conversion of In(OH)2(OIn(OH)2(H2O))(H2O) into InF(OH)2(H2O) and In(OH)3(H2O) by reaction with HF in water, 1 molar in pure water, molecules treated as undissociated, explicit solvent omitted by ωB97M-V/C-PCM//B3LYP-D4 (remark: checked against only a few measurements) → Δ_rG(25 °C) -0.2 kJ mol⁻¹
added Cd atom in a-SiN:H (H content 20 at.%), defect charge +1, E_F at mid-gap, mean over cells (lowest-energy site in each) by HSE06 on r2SCAN geometries (remark: not checked against measurements; the glass is a bond-switching model; the guest binds to a flaw of the glass in some cells) → solution energy relative to an isolated Cd atom 1.25 eV
gaseous SiOBr2⁺, doublet, cation of: dibromooxosilicon by ωB97X-D3(BJ) → Si partial atomic charge (Hirshfeld) 0.62 e, O partial atomic charge (Hirshfeld) -0.06 e, Hirshfeld partial charge on each bromine atom 0.22 e, Hirshfeld spin density on Si 0.04, Hirshfeld spin density on O 0.88, Hirshfeld atomic spin population of each Br 0.04
cubic O3Y2 (Ia-3, cubic), complex formed by fluorine substituting for oxygen and an interstitial hydrogen atom, lowest-energy structure taken separately for each charge by HSE06 (remark: the pair may not be bound; not checked against measurements) → minimum eigenvalue of the elastic dipole tensor P(q = +2), electron chemical potential at the VBM (positive for a defect that expands the host) 2.7 eV, elastic dipole P_mid (intermediate eigenvalue, positive for outward expansion of the crystal), charge +2, E_F = VBM 4.8 eV, largest principal value of the elastic dipole tensor in charge state +2 with the Fermi level at the VBM (positive for lattice expansion) 6.5 eV
the gas-phase reaction InCl2(NSi2H6) → InCl2 + NSi2H6, NSi2H6: disilylamido by CCSD(T)//PBE0-D3(BJ) (remark: not checked against measurements) → bond dissociation enthalpy, ΔH_298 323.8 kJ mol⁻¹
gaseous In(allyl)2, name: bis(allyl)indium by ωB97M-V//ωB97X-D3(BJ) → energy change on structural relaxation of the cation after vertical ionization -0.74 eV, ΔE for anion relaxation from the neutral equilibrium structure -0.38 eV
bixbyite In2O3 (Ia-3, cubic), fluorine substituting for oxygen, charge state +1 by PBEsol → on-site IFC of F (softest axis) 3.3 eV/Å², intermediate principal value of the onsite force-constant tensor Φ_ii of the fluorine atom 4.2 eV/Å², largest eigenvalue of the on-site force-constant matrix of F 8.7 eV/Å²
[Ba(H2O)9]²⁺ + NO3⁻ = [Ba(NO3)(H2O)8]⁺ + H2O (aqueous), ligand, in any protonation state: nitrate by PBE0-D3(BJ)/SMD//B3LYP-D4 with 12 explicit outer waters (remark: the same calculation in ωB97M-V/SMD missed its lab check; the method's mean absolute error on like measurements is 2.2 log units) → log10 of the stability constant at 25 °C 2.1